{"compound": "(100)-oriented HfVO4 surface", "space_group": "C2/m, #12", "system": "6.0 Å slab", "method": "HSE06 hybrid DFT", "magnetic moment [μB/atom]": 0.17}
{"compound": "Fe5As", "space_group": "Cmmm", "system": "(010) surface, 11.8 Å film", "method": "HSE06 hybrid DFT", "magnetic moment [μB/atom]": 2.35}
{"compound": "ErTiSi", "space_group": "P4/nmm, #129", "method": "mBEEF", "magnetic moment [μB/atom]": 1.15}
{"compound": "(110)-oriented RhCoZnSn surface", "space_group": "F-43m, #216", "system": "6.4 Å slab", "method": "HSE06 hybrid DFT", "remark": "doubtful", "magnetic moment [μB/atom]": 0.45}
{"compound": "Co3PtNi2", "space_group": "C2/m", "system": "(110) surface, 9.7 Å film", "method": "r²SCAN+rVV10", "magnetic moment [μB/atom]": 1.29}
{"compound": "MgY2CoO6", "space_group": "R-3", "system": "(11-20) surface, 10.8 Å film", "method": "vdW-DF2", "magnetic moment [μB/atom]": 0.20}
{"compound": "VFe2Pt2", "system": "(001) film, about 8 Å thick ({110} on the underlying tetragonal axes)", "method": "DFT-LDA", "remark": "doubtful", "magnetic moment [μB/atom]": 0.83}
{"compound": "(110)-oriented Rb2NaRuF6 surface", "space_group": "Fm-3m, #225", "system": "6.0 Å slab", "method": "r²SCAN+D3(BJ)", "magnetic moment [μB/atom]": 0.10}
{"compound": "(010)-oriented Ca2CoTeO6 surface", "space_group": "P21/c, #14", "system": "11.2 Å slab", "method": "HSE06 hybrid DFT", "magnetic moment [μB/atom]": 0.40}
{"compound": "Sr2TiMnSe6", "space_group": "P-3m1, #164", "method": "HSE06 hybrid DFT", "magnetic moment [μB/atom]": 0.31}
{"compound": "(110)-oriented Mn2ZnGa surface", "space_group": "Fm-3m, #225", "system": "4.1 Å slab", "method": "DFT (PBEsol)", "magnetic moment [μB/atom]": 1.52}
{"compound": "(100)-oriented HfMn4As2 surface", "space_group": "P42/mnm, #136", "system": "3.5 Å slab", "method": "DFT (PBEsol)", "remark": "doubtful", "magnetic moment [μB/atom]": 0.38}
{"compound": "(100)-oriented LiEuO2 surface", "space_group": "Pnma, #62", "system": "16.9 Å slab", "method": "HSE06 hybrid DFT", "magnetic moment [μB/atom]": 1.50}
{"compound": "ThCr2Si2-type TbFe2Ge2", "space_group": "I4/mmm", "system": "(100) surface, 4.0 Å film", "method": "HSE06 hybrid DFT", "magnetic moment [μB/atom]": 2.20}
{"compound": "Ag2CrGaF8", "space_group": "Cmmm, #65", "method": "r²SCAN+rVV10", "magnetic moment [μB/atom]": 0.25}
{"compound": "(100)-oriented Co2Pt surface", "space_group": "C2/m, #12", "system": "3.9 Å slab", "method": "PBEsol+SOC", "magnetic moment [μB/atom]": 1.40}